Computed values

Q: What does PBE0-D3(BJ) on r²SCAN+rVV10 geometries give for the reaction Hf-N + HF → Hf-F + H-N of one molecule with one Hf-N bond in glassy Hf₂Si₂O₅N₂ (for a single 2.09 Å bond selected for its low transition-state energy, attacked Hf coordinated by 3 O and 3 N, leaving N by 1 Si and 2 Hf at 111° and 122° to that bond) (remark: the same calculation in r2SCAN+rVV10 missed its lab check on reaction energies; a learned potential made the glass; other bonds change too; the search is unsure in glasses with a metal; the molecule falls apart with no barrier; the attacked bond doesn't fully break)?
A: The reaction energy relative to the gas-phase molecule and the pristine glass (negative = exothermic) is -1.65 eV.

Q: What does r²SCAN+rVV10//rev-vdW-DF2 give for the transfer of one CH₃CH(CH₃)O ligand from adsorbed Ti(CH₃CH(CH₃)O)(NH) onto the N/Ti-terminated TiN(100) surface to leave adsorbed Ti(NH) (remark: this method puts whole depositions too far uphill)?
A: The energy of reaction with all species adsorbed separately is 1.70 eV.

Task: estimate the rev-vdW-DF2//r²SCAN+rVV10 result for the reaction GeH3* → GeH2* + H* (decomposition of an adsorbed fragment; the group's H moves to a surface Si atom that is three or more bonds from its site, and its Ge atom bonds to a surface Si atom that is two bonds from its site) at the two atoms of one dimer (Ge-GeH3 and Ge-H) on otherwise clean Si(001)-2×1 (2.36 nm² cell) (remark: not checked against measurements; a bare dimer is flat rather than buckled in some state).
Answer: reaction energy ΔE -0.57 eV and reaction energy to the product, at the best site found -0.97 eV

Q: What does rev-vdW-DF2//r²SCAN+rVV10 give for the reaction SiH3* → SiH* + H2(g) (elimination from an adsorbed fragment; the group's H leaves with one of its own H atoms) at the two atoms of one dimer (Si-SiH3 and Si-H) on H/Si(001)-(2×1), H-covered everywhere but the reaction site (2.36 nm² surface cell) (remark: not checked against measurements)?
A: The overall reaction energy, products separated is 1.89 eV, the surface reaction energy excluding product desorption is 1.84 eV and the energy cost of desorbing the gaseous product from the surface is 0.05 eV.

Q: What does r²SCAN+rVV10 give for the reaction Si-C + H2 → Si-H + H-C of one molecule with one Si-C bond in amorphous SiBCN (hydrogen content 8 at.%, cell composition Si₂₈B₂₄N₅₄C₈H₁₀) (lowest value found among bonds of this type) (remark: this method missed its lab check on reaction energies; the glass is a bond-switching model; this glass's gap and easiest reactions may be those of defects; the attacked bond doesn't fully break)?
A: The reaction energy relative to the gas-phase molecule and the pristine glass (negative = exothermic) is -2.02 eV.

Task: estimate the rev-vdW-DF2 result for the reaction MoBr4* + SiCl3* → MoBr3* + SiBrCl3* on Mo/Si-terminated tetragonal MoSi2(110) (remark: this method puts whole depositions too far uphill).
Answer: energy of reaction with all species adsorbed separately 0.81 eV

Task: estimate the r²SCAN+rVV10 result for the etch step *RuO3 + *O → RuO4(g) (the Ru is an adatom, and takes O from the terrace) on Ru(0001) with 1.0 O per nm² on its terrace (1.01 nm² cell) (remark: not checked against measurements).
Answer: energy of reaction with the products at infinite separation 6.23 eV, reaction energy excluding product desorption 0.88 eV and desorption energy of the gaseous reaction product 5.35 eV

Task: estimate the ωB97M-V//r²SCAN+rVV10 result for the reaction N-H* + Hf(MeCp)2Me(OMe) → N-Hf(MeCp)2(OMe)* + CH4 (Hf(MeCp)2Me(OMe) = methoxo(methyl)bis(methylcyclopentadienyl)hafnium) at a full inhibitor layer of acetylacetone (enol) (bound by Hacac + NH2* → C5H7O2* + NH3; 3.4 per nm²), less one molecule per cell, on amorphous Si₃N₄ with surface densities of 4.3 NH₂ and 4.3 NH per nm² (1.16 nm² supercell) (remark: not checked against measurements; its edge-sharing tetrahedra may be unusually reactive; one patch of a glass that a learned potential made; the slab has a lower form).
Answer: reaction energy with the products still adsorbed, referenced to the separated reactants -0.09 eV

Task: estimate the r²SCAN+rVV10//rev-vdW-DF2 result for Mo(OH)Cl₄(a) → MoOCl₄(a) + H(a) on the Mo(110) facet (remark: this method puts whole depositions too far uphill).
Answer: energy of reaction with all species adsorbed separately -1.10 eV

Task: estimate the rev-vdW-DF2 result for BH₂OC(CH₃)(CHC(CH₃)(O))* → acac* + BH₂* on Ir(111) (acac: acetylacetonate) (remark: not checked against measurements).
Answer: energy of reaction with all species adsorbed separately 0.42 eV

Task: estimate the r²SCAN+rVV10 result for the etch step *NbBr + *Br → NbBr2(g) (the Nb is an adatom, and takes Br from the terrace) on Nb(110) + 3.3 Br nm⁻² (terrace) (1.23 nm² surface cell) (remark: not checked against measurements).
Answer: reaction energy excluding product desorption -0.13 eV

Task: estimate the rev-vdW-DF2//r²SCAN+rVV10 result for the reaction C (second layer) + Si (top layer) → C (top layer) + Si (second layer) (direct exchange between the top two layers; the two bonded atoms swap places directly, with no adatom or vacancy to help) on clean Si(001)-(2×1) under +3.0% biaxial strain (2.51 nm² surface cell) (remark: not checked against measurements; a bare dimer is flat rather than buckled in some state; on this stretched face a flat dimer may be lower; the surface rearranged as it relaxed).
Answer: reaction energy ΔE -0.62 eV

Task: estimate the rev-vdW-DF2 result for the dissociation of adsorbed Mo(NH₃)Br₃ into adsorbed Mo(NH₂)Br₃ and H on Mo/N-terminated β-Mo₂N(001) (remark: this method puts whole depositions too far uphill).
Answer: energy of reaction with all species adsorbed separately -1.16 eV

Q: What does RPBE//rev-vdW-DF2 give for Al(CH₃)₂F(a) → Al(CH₃)₂(a) + F(a) on the Rh(211) facet (remark: this method puts whole depositions too far uphill)?
A: The energy of reaction with all species adsorbed separately is 0.90 eV.

Task: estimate the RPBE//rev-vdW-DF2 result for the reaction AlH(CH3)2I* + TiI3* → Ti(CH3)I3* + AlH(CH3)I* on Al-terminated γ-TiAl(110) (remark: this method puts whole depositions too far uphill; an adsorbate has partly split).
Answer: energy of reaction with all species adsorbed separately -0.42 eV

Q: What does HSE06-D3(BJ)//r²SCAN+rVV10 give for the reaction Mo(C6H6)2 → Mo(C6H6)* + C6H6 at a full inhibitor layer of aniline (bound by aniline + OH* → C6H6N* + H2O; 4.5 per nm²), less one molecule per cell, on amorphous Al2O3 with 7.2 OH per nm² (1.11 nm² cell) (remark: not checked against measurements; a structure isn't fully relaxed; one patch of a glass that a learned potential made; the slab has a lower form)?
A: The net reaction energy with reactants and products at infinite separation is 1.63 eV.

Task: estimate the RPBE//rev-vdW-DF2 result for CH₃N(CH₃)CH₂C(CH₃)(O)O(a) → CH₃N(CH₃)CH₂C(CH₃)O(a) + O(a) on the Cu(111) facet (remark: not checked against measurements).
Answer: energy of reaction with all species adsorbed separately 0.16 eV

Task: estimate the RPBE//rev-vdW-DF2 result for the reaction C2* → 2 C* on Si-terminated PtSi(011) (axes b < a < c) (remark: not checked against measurements).
Answer: energy of reaction with all species adsorbed separately 1.75 eV

Task: estimate the r²SCAN+rVV10//rev-vdW-DF2 result for the bond scission step c-[CH(SiH₂)CHCHCHCH]* → c-[CH(SiH)CHCHCHCH]* + H* on the Sc/Si termination of ScSi(010) (lattice constants c < a < b) (remark: not checked against measurements; the program warned about an electronic state).
Answer: energy of reaction with all species adsorbed separately 0.02 eV

Task: estimate the RPBE//rev-vdW-DF2 result for the reaction CH3CH(CH3)OH* → CH3CH(CH2)OH* + H* on Co(0001) (remark: not checked against measurements).
Answer: energy of reaction with all species adsorbed separately 0.54 eV

Task: estimate the rev-vdW-DF2 result for CH₂* → CH* + H* on the Si-terminated tetragonal WSi₂(112) surface (remark: not checked against measurements; the surface itself rearranges).
Answer: energy of reaction with all species adsorbed separately -0.35 eV

Task: estimate the HSE06-D3(BJ)//r²SCAN+rVV10 result for the ligand transfer Cl* + H(Me2amd) → Me2amd* + HCl (Me2amd = N,N'-dimethylacetamidinate), which hands Me2amd to a top Cu atom (originally bonded to 4 Cl) on CuCl₂ (001) (1.67 nm² surface cell) (remark: not checked against measurements; a lower magnetic state may exist; a surface atom is also pulled from its site; its electronic state is in doubt; the product has a lower form).
Answer: reaction energy ΔE = E(separated products) − E(separated reactants) 1.94 eV and desorption energy of the gaseous reaction product 0.06 eV

Q: What does rev-vdW-DF2 give for the bond-breaking step that turns adsorbed AlClI₂ into adsorbed AlI₂ plus chlorine adatom on Al/Rh-terminated RhAl(110) (remark: this method puts whole depositions too far uphill; a pose with a barely broken bond is lower)?
A: The energy of reaction with all species adsorbed separately is 0.05 eV.

Task: estimate the HSE06-D3(BJ)//r²SCAN+rVV10 result for the reaction O-H* + SiH2(NEt2)2 → O-SiH2(NEt2)* + HNEt2 (SiH2(NEt2)2 = bis(diethylamino)silane) at a full inhibitor layer of (dimethylamino)trimethylsilane (bound by SiMe3(NMe2) + H* → SiC3H9* + C2H7N; 0.7 per nm²) on methylated a-SiO₂ slab modeling SiOCH, bearing 2.8 Si-CH₃ groups and 1.4 OH groups per nm² (1.45 nm² supercell) (remark: not checked against measurements; one patch of a glass that a learned potential made; the by-product is still bonded; the slab may have a lower form).
Answer: energy of the byproduct-bound intermediate relative to the separated reactants -0.78 eV

Q: What does r²SCAN+rVV10//rev-vdW-DF2 give for the reaction ScCp2* → Sc(cyclo[CCHCHCHCH])(Cp)* + H* on Al/Sc-terminated Al3Sc(111) (remark: this method puts whole depositions too far uphill)?
A: The energy of reaction with all species adsorbed separately is -0.52 eV.

Q: What does optB88-vdW//rev-vdW-DF2 give for C₂H₅_ads → CH₃CH_ads + H_ads on silicon-terminated NbSi₂(101̄2) (remark: not checked against measurements)?
A: The energy of reaction with all species adsorbed separately is 0.13 eV.

Q: What does ωB97M-V//r²SCAN+rVV10 give for the reaction Hf(MeCp)2Me(OMe) → Hf(MeCp)2(OMe)* + Me* (Hf(MeCp)2Me(OMe) = methoxo(methyl)bis(methylcyclopentadienyl)hafnium) on amorphous HfO₂ surface bearing 6.7 OH groups per nm² (1.19 nm² supercell) (remark: not checked against measurements; one patch of a glass that a learned potential made; other bonds change too)?
A: The reaction energy with the products still adsorbed, referenced to the separated reactants is -1.10 eV.

Task: estimate the RPBE//rev-vdW-DF2 result for the H₂* + Br* → HBr* + H* step on the Al-terminated (110) facet of Al₃Ti (remark: not checked against measurements).
Answer: energy of reaction with all species adsorbed separately 1.23 eV

Q: What does rev-vdW-DF2 give for SiIN(CH₃)₂* dissociation to N(CH₃)₂* + SiI* on Si-terminated TiSi₂ (C54) (111) (remark: not checked against measurements)?
A: The energy of reaction with all species adsorbed separately is 0.11 eV.

Task: estimate the HSE06-D3(BJ)//r²SCAN+rVV10 result for the reaction H* + H* → H2(g) (recombinative desorption) at two neighbouring top atoms (In-H and Ga-H) on H/GaN(0001) (three out of four top-layer atoms carry H, 1.05 nm² simulation cell) (remark: not checked against measurements).
Answer: overall reaction energy, products separated 1.67 eV, surface reaction energy excluding product desorption 1.44 eV and energy cost of desorbing the gaseous product from the surface 0.24 eV

Task: estimate the optB88-vdW//rev-vdW-DF2 result for WOCl₂(a) → WOCl(a) + Cl(a) on the W(110) facet (remark: this method puts whole depositions too far uphill).
Answer: energy of reaction with all species adsorbed separately -0.86 eV

Task: estimate the r²SCAN+rVV10//rev-vdW-DF2 result for the bond-breaking step that turns adsorbed COH into adsorbed CO plus hydrogen adatom on Co/Si-terminated CoSi₂(110) (remark: not checked against measurements).
Answer: energy of reaction with all species adsorbed separately -1.28 eV